1. Si: the Si(001) surface with 1 N and 3 O added, structure 7838c1: PBEsol energy relative to the starting structure -0.50 eV